{"formula": "rhombohedral Sr2OsBiO6", "sg": "R-3", "xc": "DFT-PBEsol", "energy of formation [eV/atom]": -1.91}
{"formula": "trigonal Hf2ZrSiC4", "sg": "P3m1", "case": "P3m1-ordered, unlike-pair fraction 10%", "xc": "DFT-HSE06", "energy of formation [eV/atom]": -0.24}
{"formula": "Fe2Ga2S5", "sg": "P63/mmc", "xc": "PET-OMat-S (machine-learned potential)", "remark": "doubtful: it includes the strain energy of another functional's geometry", "energy of formation [eV/atom]": -0.45}
{"formula": "triclinic C16H16N2Se4", "sg": "P-1", "xc": "rVV10", "energy of formation [eV/atom]": 0.01}
{"formula": "trigonal Pd2Zn3", "sg": "P-3m1", "xc": "DFT-HSE06", "remark": "doubtful: it includes the strain energy of another functional's geometry", "energy of formation [eV/atom]": -0.48}
{"formula": "trigonal Nb4Ga2BC", "sg": "P312", "xc": "OFR2", "remark": "doubtful: it includes the strain energy of another functional's geometry", "energy of formation [eV/atom]": -0.58}
{"formula": "hexagonal ordered InSe0.5S0.5", "sg": "P-6m2", "xc": "rev-vdW-DF2", "energy of formation [eV/atom]": -0.53}
{"formula": "GeSi5N8", "sg": "F-43m", "xc": "PET-OMAD-S (machine-learned potential)", "energy of formation [eV/atom]": -1.03}
{"formula": "Nb5W4Cr", "sg": "P4/mmm", "xc": "SevenNet-l3i5 (machine-learned potential)", "energy of formation [eV/atom]": -0.05}
{"formula": "LaCu3O4", "sg": "Pm-3n", "xc": "DFT-r2SCAN", "energy of formation [eV/atom]": -1.57}
{"formula": "monoclinic SnSi4Ge4C", "sg": "Cm", "xc": "vdW-DF3-opt1", "remark": "doubtful: it includes the strain energy of another functional's geometry", "energy of formation [eV/atom]": 0.19}
{"formula": "monoclinic Zr3PdNi3P4", "sg": "Pm", "xc": "SOGGA", "energy of formation [eV/atom]": -1.09}
{"formula": "Tl3SeO3F3", "sg": "R3m", "xc": "DFT (LDA)", "energy of formation [eV/atom]": -1.31}
{"formula": "VCo4Ga3", "sg": "P4/mmm", "xc": "PET-OMat-S (machine-learned potential)", "energy of formation [eV/atom]": -0.25}
{"formula": "Ti3Pd2PtGe2Si", "sg": "Amm2", "xc": "MS-B86bl", "energy of formation [eV/atom]": -0.86}
{"formula": "TaC", "sg": "P-62m", "xc": "DFT-PBEsol", "energy of formation [eV/atom]": -0.15, "measured": "TaC (Fm-3m): formation enthalpy -34 kcal/mol (298 K)"}
{"formula": "cubic Rh7In", "sg": "Fm-3m", "xc": "DFT-HSE06", "energy of formation [eV/atom]": -0.13}
{"formula": "monoclinic Ti2WMoSe8", "sg": "Cm", "xc": "DFT-HSE06", "remark": "doubtful: it includes the strain energy of another functional's geometry", "energy of formation [eV/atom]": -0.83}
{"formula": "tetragonal Ba5LiZn4", "sg": "P4/mmm", "xc": "GAM", "energy of formation [eV/atom]": 0.00}
{"formula": "cubic carbon dioxide", "sg": "Fm-3m", "xc": "r²SCAN+rVV10", "energy of formation [eV/atom]": 2.41}
{"formula": "orthorhombic Cd3STe2", "sg": "Imm2", "xc": "DFT-PBEsol", "energy of formation [eV/atom]": -0.44}
{"formula": "K2AcBiSe4", "sg": "P2/m", "xc": "PET-MAD-S 1.6 (machine-learned potential)", "energy of formation [eV/atom]": -1.46}
{"formula": "rhombohedral Hf2Ga2C", "sg": "R-3m", "xc": "DFT-r2SCAN", "energy of formation [eV/atom]": -0.63}
{"formula": "orthorhombic FeNiB2", "sg": "Amm2", "xc": "r²SCAN+rVV10", "remark": "doubtful: it includes the strain energy of another functional's geometry", "energy of formation [eV/atom]": -0.27}
{"formula": "tetragonal Ag12Sn2BiAs", "sg": "I4/mmm", "xc": "BEEF-vdW", "remark": "doubtful: it includes the strain energy of another functional's geometry", "energy of formation [eV/atom]": 0.06}
{"formula": "cubic copper(I) phosphate", "sg": "P-43m", "xc": "DFT-r2SCAN", "energy of formation [eV/atom]": -1.23}
{"formula": "Y3Ni4Ge4", "sg": "Immm", "xc": "vdW-DF-cx", "remark": "doubtful: it includes the strain energy of another functional's geometry", "energy of formation [eV/atom]": -0.80}
{"formula": "tetragonal Mn2AgSnTe4", "sg": "I-42m", "xc": "DFT (LDA)", "remark": "doubtful: it includes the strain energy of another functional's geometry", "energy of formation [eV/atom]": 0.27}
{"formula": "orthorhombic Fe7Co", "sg": "Pmmm", "xc": "OFR2", "remark": "doubtful: it includes the strain energy of another functional's geometry", "energy of formation [eV/atom]": -0.01}
{"formula": "triclinic C32H34N2O2Se2", "sg": "P-1", "xc": "r²SCAN+D3(BJ)", "energy of formation [eV/atom]": -0.13}
{"formula": "trigonal TaWS2Se2", "sg": "P-3m1", "xc": "rVV10", "energy of formation [eV/atom]": -0.79}
{"formula": "monoclinic C2H4P4", "sg": "Cc", "xc": "r²SCAN+rVV10", "remark": "doubtful: it includes the strain energy of another functional's geometry", "energy of formation [eV/atom]": 0.11}